Formula  Space group  System  Functional  Remark  Result
stibnite Sb2S3  Pnma  Hg substituting for Sb (3-fold site), 1 in 16  DFT (LDA)  doubtful: it includes the strain energy of another functional's geometry  substitution energy 1.16 eV
Cd4Zn2S5Te  Cm  neutral Te-on-Cd antisite (Te_Cd) (site 3 of 4), 24-atom supercell  r²SCANh  -  calculated widest gap near the Fermi level 1.240 eV; calculated gap between filled and empty levels 1.240 eV